Computed values

P4/mmm FePt(101) on Pm-3m ErMg(111)
functional: r2SCAN+rVV10
W$_{sep}$: 3.20 J/m^2
shortest distance across the interface: 2.70 angstrom
contact potential V$_c$: 1.95 eV

GaS (0001) [P6$_3$/mmc] grown on Si (110) [Fd$\bar{3}$m], coincidence cell 2
functional: r2SCAN+rVV10
W$_{sep}$: 0.199 J/m^2
shortest distance across the interface: 3.41 angstrom
interface dipole potential: -0.183 eV

ZrN (100) [Fm$\bar{3}$m] grown on SrO$_2$ (001) [I4/mmm]
functional: r2SCAN+rVV10
remark: this method failed a lab check: work of separation
W$_{sep}$: 4.00 J/m^2

Ag (100) [Fm$\bar{3}$m] grown on CaZrO$_3$ (010) [Pnma]
functional: r2SCAN+rVV10
remark: this method failed a lab check: work of separation
W$_{sep}$: 1.02 J/m^2

Im-3m Nb(111) on P-3m1 Pr2O2Se(0001)
functional: r2SCAN+rVV10
remark: this method failed a lab check: work of separation
W$_{sep}$: 1.93 J/m^2

Pd (100) [Fm$\bar{3}$m] grown on Ga$_3$PO$_7$ (11$\bar{2}$0) [R3m]
functional: r2SCAN+rVV10
remark: this method failed a lab check: work of separation
W$_{sep}$: 1.78 J/m^2

R-3m CaCN2(01-12) on P42/nmc HfO2(001)
functional: r2SCAN+rVV10
W$_{sep}$: 1.12 J/m^2
shortest distance across the interface: 2.24 angstrom
interface dipole potential: -1.58 eV

Fm-3m Ag(100) on Pnma PtSi(011), fit 3
functional: r2SCAN+rVV10
W$_{sep}$: 2.16 J/m^2
shortest distance across the interface: 2.43 angstrom
contact potential V$_c$: -0.784 eV

ZnSe (110) [F$\bar{4}$3m] grown on K$_2$O (111) [Fm$\bar{3}$m]
functional: r2SCAN+rVV10
W$_{sep}$: 0.223 J/m^2
shortest distance across the interface: 3.32 angstrom
interface dipole potential: 1.33 eV

Fe (110) [Im$\bar{3}$m] grown on CuInSe$_2$ (110) [I$\bar{4}$2d]
functional: r2SCAN+rVV10
remark: this method failed a lab check: work of separation
W$_{sep}$: 1.98 J/m^2

Pb (111) [Fm$\bar{3}$m] grown on Cu (111) [Fm$\bar{3}$m], coincidence cell 4
functional: r2SCAN+rVV10
W$_{sep}$: 1.87 J/m^2
shortest distance across the interface: 2.64 angstrom
contact potential V$_c$: -1.09 eV

Pm-3m HoHg(110) on Ama2 Sr2GeSe4(100), fit 2
functional: r2SCAN+rVV10
remark: this method failed a lab check: work of separation
W$_{sep}$: 1.68 J/m^2